Simulation summary

[r²SCAN] Y4Pt2Zn (space group R-3m): colour CIELAB (L*) = 74, colour CIELAB (a*) = 4, colour CIELAB (b*) = 21, colour CIELAB (C*) = 21
[r²SCAN] CuTaNbTe₄ (space group Pm): mean interband ε2 from 800 to 2500 nm = 16
[r²SCAN] Cs₂Ni₂PuS₄ (space group C2/m): net moment = 0.22 μB/atom
[r²SCAN] Sc6Rh5Sn (space group Immm): mean Bader basin volume (Sc) = 10.5 Å³, mean Bader basin volume (Rh) = 24.3 Å³, mean Bader basin volume (Sn) = 26.0 Å³
[r²SCAN+rVV10] chromium diselenide (space group R3m): electron mass (in the ab plane) = 1.4 m_e, electron mass (along c) = 4.8 m_e
[r²SCAN+SOC] ordered LiHg₀.₅Zn₀.₅Cl₃ (space group R3): valence spin splitting = 7 meV, conduction spin splitting = 0.00 meV
[r²SCAN] Ti₄Nb₃ (space group P2₁/m): largest spin moment within a sphere = 0.84 μB
[r²SCAN] TaFeGe (space group P4/nmm): net moment = 0.00 μB/atom
[r²SCAN] LuPtSn (space group P-62m): elastic constant (C11) = 214 GPa, elastic constant (C12) = 85.9 GPa, elastic constant (C13) = 94.5 GPa, elastic constant (C33) = 166 GPa, elastic constant (C44) = 71.9 GPa
[r²SCAN] Eu₃Rh₄Pb₁₃ (space group Pm-3n): sizes of spin moments (with spin-orbit coupling, Eu) = 6.86 μB, net spin moment (with spin-orbit coupling) = 6.88 μB per formula unit
[r²SCAN+U] Li5Ni4FeO10 (space group C2/m): energy of formation = -1.58 eV/atom
[r²SCAN] Zr2Pt3CuSi4 (space group P-4m2): colour CIELAB (L*) = 75, colour CIELAB (a*) = 0.00, colour CIELAB (b*) = 1, colour CIELAB (C*) = 1
[r²SCAN+SOC] MgBeSn2P4 (space group I-4): valence split off energy = 0.081 eV, valence spin splitting = 0.00 meV, conduction spin splitting = 0.00 meV
[r²SCAN] Ca₅Cu₃ (space group P4/mmm): plasma frequency = 4.55 eV, rms Fermi velocity = 5.13 ×10⁵ m/s, resistivity times mean free path = 13.7 ×10⁻¹⁶ Ω m², lowest plasma frequency = 4.49 eV, highest plasma frequency = 4.67 eV, resistivity times mean free path along best axis = 13.0 ×10⁻¹⁶ Ω m²
[r²SCAN+rVV10] Te (space group Pm-3m): interband ε2 (3 eV) = 0.20, interband ε2 (5 eV) = 0.10
[r²SCAN+rVV10] Sn2SbAs (space group R3m): states at the Fermi level per eV per atom of its element (Sn 5s) = 0.095, states at the Fermi level per eV per atom of its element (Sn 5p) = 0.22, states at the Fermi level per eV per atom of its element (Sb 5s) = 0.016, states at the Fermi level per eV per atom of its element (Sb 5p) = 0.58, states at the Fermi level per eV per atom of its element (As 4s) = 0.035, states at the Fermi level per eV per atom of its element (As 4p) = 0.30
[r²SCAN] Sr₂ZnAl (space group P2₁/m): electrons per atom (filled shells, Zn 3d) = 10, band centre from the Fermi level (filled shells, Zn 3d) = -7.33 eV, electrons per atom (filled shells, Al 3p) = 3.6, band centre from the Fermi level (filled shells, Al 3p) = -1.40 eV
[r²SCAN] ScZnSi (space group P63/mmc): mean Bader basin volume (Sc) = 11.4 Å³, mean Bader basin volume (Zn) = 16.1 Å³, mean Bader basin volume (Si) = 22.0 Å³
[r²SCAN] YNiPtGa (space group P6₃mc): nearest neighbours (Ni–Ga) = 2.51 Å, nearest neighbours (Pt–Ga) = 2.56 Å, nearest neighbours (Y–Ni) = 2.86 Å
[r²SCAN+rVV10] Cs₂LiCrS₄ (space group Fddd): quadrupole coupling size (Li) = 0.043 MHz, highest NQR line (Li) = 0.022 MHz, field gradient Vzz (Cr) = -4.01 ×10²¹ V/m², field gradient's asymmetry (Cr) = 0.68, quadrupole coupling size (Cr) = 14.5 MHz, highest NQR line (Cr) = 7.82 MHz
[r²SCAN] Y2Pd5Ag (space group I4/mmm): energy of formation = -0.81 eV/atom
[r²SCAN] NbCuZn (space group P2₁/m): nearest neighbours (Cu–Zn) = 2.54 Å, nearest neighbours (Nb–Nb) = 2.71 Å
[r²SCAN+rVV10 shifted to the HSE06 gap] C10H16CdN6NiO2 (space group C2/c): refractive index at 589 nm (at 34° from a) = 1.60, refractive index at 589 nm (along b) = 1.63, refractive index at 589 nm (at 15° from c) = 1.69
[r²SCAN] CrCuAu6 (space group P4/mmm): interband ε2 (0.5 eV) = 155, interband ε2 (0.75 eV) = 68, interband ε2 (1 eV) = 38, interband ε2 (1.25 eV) = 24, interband ε2 (1.5 eV) = 17, interband ε2 (2 eV) = 9.6